First-principles data

[r²SCAN] cubic Ni₂SiO₄ [Fd3̄m], pressurized to 10 GPa: electron effective mass = 1.31 m_e
[r²SCAN] LiBaYICl5 [P1], on the lattice of LiBaBiICl5 (remark: doubtful): electron effective mass = 2.01 m_e
[r²SCAN] orthorhombic Y₂TaNbO₈ [Pnc2], pressurized to 12 GPa (remark: doubtful): electron effective mass = 1.43 m_e
[HSE06+D3(BJ)] triclinic C₁₀H₁₄N₄O₃ [P1̄], pressurized to 2 GPa (remark: doubtful: the cell isn't fully relaxed): electron effective mass = 1.38 m_e
[GGA-PBEsol] rhombohedral Li₃AgCl₄ [R3m]: electron effective mass = 0.60 m_e
[HSEsol] monoclinic TlTaO₄ [P2/c]: electron effective mass = 0.67 m_e
[optB88-vdW] rhombohedral LiGaO₂ [R3̄m]: electron effective mass = 0.32 m_e
[r²SCAN] monoclinic AuAlSnSe₄ [C2], chemically ordered, C2: electron effective mass = 0.19 m_e
[LDA] orthorhombic AgAu₃Bi₄O₈ [Imm2]: electron effective mass = 0.36 m_e
[HLE17] triclinic C₁₀H₂₀MgO₁₂ [P1̄]: electron effective mass = 2.66 m_e
[r²SCAN+D3(BJ)] monoclinic C₃₄H₁₆ [P2₁/c], biaxially strained by -1.5% in the (001) plane: electron effective mass = 1.19 m_e
[HSE] trigonal CsGaCdCl₆ [P312]: electron effective mass = 0.63 m_e
[r²SCAN+D3(BJ)] triclinic C₂₂H₁₂N₂O₂S [P1̄], pressurized to 0.5 GPa (remark: doubtful: the cell isn't fully relaxed): electron effective mass = 4.51 m_e
[r²SCAN] rhombohedral SrB₂PbO₆ [R3̄]: electron effective mass = 0.85 m_e
[LDA] trigonal CdMg₇S₆Se₂ [P3m1]: electron effective mass = 0.25 m_e
[r²SCAN] tetragonal Ba₂Cu₂STeF₂ [P4mm]: electron effective mass = 0.41 m_e